Calculated properties

Ta4N5 in I4/m, Mg migration by the interstitial mechanism by DFT-r2SCAN (remark: not checked against measurements; a lower path may be missing) -> E_m along [001] 4.48 eV, upper bound on the migration barrier for three-dimensional diffusion 5.05 eV, solution energy at the highest saddle point, relative to bulk Mg 4.08 eV
hexagonal tantalum mononitride in P-6m2, hafnium diffusion via vacancies, Ta-site substitutional–vacancy pair, vacancy also on the Ta site by DFT-r2SCAN (remark: not checked against measurements; activation energies built on it missed their lab check) -> activation energy for migration within the (001) plane 3.91 eV, upper bound on the migration barrier for three-dimensional diffusion 4.12 eV, peak energy of the highest impurity–vacancy exchange step, measured from the most strongly bound impurity–vacancy pair 3.06 eV
cubic metallic rhodium in Fm-3m, beryllium diffusion via vacancies, Rh-site substitutional–vacancy pair, vacancy also on the Rh site by optB86b-vdW on r2SCAN geometries (remark: not checked against measurements) -> activation energy for migration in three dimensions 1.19 eV, peak energy of the highest impurity–vacancy exchange step, measured from the most strongly bound impurity–vacancy pair 0.41 eV, solute–vacancy binding energy (positive = attractive) 0.02 eV
cubic yttrium(III) oxide, gold interstitial migration, path: the lowest for long-range travel, charge -1 by DFT-HSE06 (remark: not checked against measurements) -> diffusion barrier 1.65 eV
cubic niobium metal in Im-3m, sodium diffusion via vacancies, Nb-site substitutional–vacancy pair, vacancy also on the Nb site by RPBE on r2SCAN geometries (remark: not checked against measurements) -> activation energy for migration in three dimensions 0.71 eV, peak energy of the highest impurity–vacancy exchange step, measured from the most strongly bound impurity–vacancy pair 0.10 eV, solute–vacancy binding energy (positive = attractive) 0.56 eV
cubic niobium(IV) carbide in Fm-3m, palladium interstitial migration by PBEsol on r2SCAN geometries (remark: not checked against measurements; the ideal crystal is unstable in this method) -> activation energy for migration in three dimensions 3.02 eV, solution energy at the highest saddle point, relative to bulk Pd 9.84 eV, energy of the true interstitial relative to the lowest-energy configuration, in which it occupies a host site 1.03 eV, E_m for the direct interstitial mechanism, solute never residing on a host site 1.99 eV
diffusion of the pair of substitutional Sb and a vacancy on Si sites along the (011) twin boundary in C54 TiSi2, axes labelled shortest to longest as a, b, c by DFT-r2SCAN (remark: not checked against measurements) -> E_m along [100] 1.92 eV, E_m along [01-1] 1.77 eV, lowest activation energy for migration along the boundary minus that in the bulk 0.88 eV, migration barrier in the easiest direction minus the bulk's, plus the segregation energy -0.09 eV
cubic nickel disilicide in Fm-3m, gold diffusion via vacancies, Si-site substitutional–vacancy pair, vacancy also on the Si site by optB86b-vdW on r2SCAN geometries (remark: not checked against measurements; activation energies built on it missed their lab check) -> activation energy for migration in three dimensions 1.19 eV, peak energy of the highest impurity–vacancy exchange step, measured from the most strongly bound impurity–vacancy pair 1.19 eV